Calculated properties

| Formula | Theory | Remark | Enthalpy of reaction at 298 K [kJ mol⁻¹] | Reaction entropy change at 298 K, 1 bar [J/(mol K)] |
|---|---|---|---|---|
| gas-phase reaction MoH(NMe2)3 → Mo(NMe2)2 + HNMe2 | PBE0-D3(BJ) | not checked against measurements; a ground state's spin is unsure | 170.3 | 161 |
| gas-phase reaction InI3 + H2S → InI2(SH) + HI | PBE0-D3(BJ) | not checked against measurements | 51.1 | 10 |